Computed values

O vacancy close to the interface of polar 4H-SiC surfaces with nitrided SiO2, 4.6 Å into the amorphous SiO2 from interface 1, the Si face, (0001), of 4H-SiC against nitrided SiO2, at a site bonded to 2 Si by HSE (remark: one site in one model; shallow levels aren't counted) => stable charge state across the 4H-SiC band gap 0.00 e